compound & space group & case & method & result \\
\hline
MgCuZn$_4$O$_6$ & P3 & - & DFT (LDA) & DOS near E$_F$ (about ±0.4 eV) 0.425 states/eV per atom; DOS spin polarization near E$_F$ -56.04 %; maximum atom-resolved spin moment 0.554 μ_B \\
C$_{18}$H$_{24}$N$_2$O$_4$ & P$\bar{1}$ & - & GLLB-SC & theoretical electronic band gap 1.8 eV \\
Zr$_3$SSe$_3$Te$_2$ & P3m1 & +2.4% (0001) biaxial strain & vdW-DF-cx & DOS near E$_F$ (about ±0.2 eV) 0.225 states/eV per atom; strain energy per atom 9.494 meV per atom; average in-plane normal stress (+ tensile, − compressive) 2.533 GPa \\
Be$_2$MgS$_3$ & Cc & - & DFT-HSE06 & theoretical lowest direct band-gap energy E$_{dir}$ 4.383 eV; median energy of optical excitations 8.488 eV \\
Sn$_{12}$Cr & Im$\bar{3}$ & - & DFT-HSE06 & formation energy 0.2 eV atom⁻¹ \\
Ca2FeIr4Ge3 & P-4m2 & - & DFT-r2SCAN & formation energy -0.6 eV atom⁻¹ \\
Ru$_2$Mo$_5$ & C2/m & - & DFT-HSE06 & theoretical electronic band gap 0.0 eV \\
TiRu$_4$Ta$_3$ & I4/mmm & - & r2SCAN+rVV10+SOC & formation energy -0.5 eV atom⁻¹ \\
MoV$_4$ & R$\bar{3}$m & - & PET-OMat-S (machine-learned potential) & formation energy -0.1 eV atom⁻¹ \\
SnGeS$_3$ & - & 2D slab, biaxial in-plane strain ε = +3% & HSE06@PBE & ionization potential (IP) 6.3 eV \\
Cu$_4$YLaSi$_4$ & Cmmm & - & PET-OMat-S (machine-learned potential) & formation energy -0.6 eV atom⁻¹ \\
ordered Ta$_{0.5}$Nb$_{0.5}$Re$_2$Mo & P$\bar{4}$m2 & - & DFT-r2SCAN & DOS near E$_F$ (about ±0.2 eV) 0.777 states/eV per atom \\
NiIr$_8$ & I4/mmm & ε$_{biax}$ = +2% in the (110) plane, all other strains zero & DFT-PBEsol & DOS near E$_F$ (about ±0.2 eV) 1.165 states/eV per atom; strain energy per atom 26.89 meV per atom; average in-plane normal stress (+ tensile, − compressive) 14.90 GPa \\
Al$_2$Zn$_5$ & C2/c & - & DFT-r2SCAN & atomic volume 15 Å3/atom \\
Mn$_4$LaCaAs$_4$ & P4/mmm & - & DFT-HSE06 & DOS near E$_F$ (about ±0.2 eV) 0.249 states/eV per atom; DOS spin polarization near E$_F$ -0.05 %; elastic modulus C$_{11}$ 113.0 GPa; elastic modulus C$_{12}$ 34.38 GPa; elastic modulus C$_{13}$ 27.54 GPa; elastic modulus C$_{33}$ 85.37 GPa \\
1T-niobium diselenide & - & - & DFT (LDA) & DOS near E$_F$ (about ±0.2 eV) 0.610 states/eV per atom; mean Fermi velocity ⟨v$_F$⟩ 4.541 10⁵ m/s \\